First-principles data

InGaZnO₄ in the amorphous state, Zn atom (bonded to 5 O; 3.03 Å from the defect) at an O vacancy holding two H (charge +2; as one H on metal and a hydroxyl; the missing O was bonded to 3 In and 1 Zn; nearest metals Zn at 1.7 Å, In at 2.2 Å, In at 2.3 Å, In at 2.5 Å and Zn at 3.0 Å); HSE06 on r2SCAN geometries (remark: such values missed their lab check; a learned potential made the glass); zinc-67 quadrupolar coupling C_Q 21.7 MHz